The reaction Zr* + 4 F* + 4 Hacac(g) → Zr vacancy + Zr(acac)4(g) + 4 HF(g) at a top Zr atom (originally bonded to 6 F) on amorphous ZrF4 (1.39 nm² cell) was studied in ωB97M-V//r2SCAN+rVV10 (remark: r2SCAN+rVV10 missed its lab check on which materials etch; one site of one small amorphous model), where its overall reaction energy per atom removed equals 2.71 eV. The reaction Mn* + 2 Cl* + H2(g) → Mn vacancy + MnHCl(g) + HCl(g) at a top Mn atom (originally bonded to 5 Cl) on MnCl2(10-14) (1.58 nm² cell) was studied in r2SCAN+rVV10 (remark: this method missed its lab check on which materials etch), where its overall reaction energy per atom removed equals 4.56 eV. Within rev-vdW-DF2//r2SCAN+rVV10, the reaction Hf* + 4 F* + 3 Si(CH3)3(OCH3)(g) → Hf vacancy + HfF(OCH3)3(g) + 3 SiF(CH3)3(g) at a top Hf atom (originally bonded to 6 F) on glassy HfF4 (lateral cell area of 1.39 nm²) (remark: r2SCAN+rVV10 missed its lab check on which materials etch; one site of one small amorphous model) is found to have an overall reaction energy per atom removed of 1.95 eV. The reaction Sn* + 4 F* + 4 HCOOH(g) → Sn vacancy + Sn(HCOO)4(g) + 4 HF(g) at a top Sn atom (originally bonded to 5 O and 1 F) on fluorinated (110) surface of rutile SnO2 bearing 9.3 F atoms per nm² (lateral cell area of 1.29 nm²) was studied in rev-vdW-DF2//r2SCAN+rVV10 (remark: r2SCAN+rVV10 missed its lab check on which materials etch; sensitive to the slab's thickness), where its overall reaction energy per atom removed equals 4.31 eV.